Calculated properties

| Compound | Symmetry | Method | States at the Fermi level [per eV per atom] |
|---|---|---|---|
| Mg₈Rh₂Ir | C2/m | r²SCAN | 0.31 |
| TiPd₂Au | P4/mmm | r²SCAN | 0.52 |
| Pd3AgZn | C2/m | r²SCAN | 0.32 |
| RuPd₄Pt₅ | P4/mmm | r²SCAN | 1.47 |
| Mg₅RhCu₄ | P4/mmm | r²SCAN | 0.29 |
| La2Pt2Cu | Immm | r²SCAN | 0.72 |
| Tl₃RhO₆ | R3̄ | r²SCAN | 0.082 |
| KV10S16 | P2/c | r²SCAN | 0.10 |